Computed values

crystal & space group & theory & atomic volume [A^3/atom] \\
\hline
Hf4ZrN4 & I4/m & r2SCAN & 13 \\
Np₂Au₃Al₄Si₂ & Cmmm & r2SCAN & 19 \\